compound  case  theory  IAO charge on Zr [e]  intrinsic atomic orbital charge on the L-glutamate ligand [e]  average IAO charge per hydroxide ligand [e]  IAO-derived charge of the aquo ligand [e]  most positive IAO partial charge among the hydrogen atoms [e]
[Zr(C₅H₈NO₄)(OH)₃(H₂O)] in water  distorted octahedral, singlet, ligand bound by 2 carboxyl O, protonated at amine N; ligand, in any protonation state: L-glutamate  ωB97M-V/SMD//B3LYP-D4 with no outer waters  1.70  -0.43  -0.46  0.11  0.430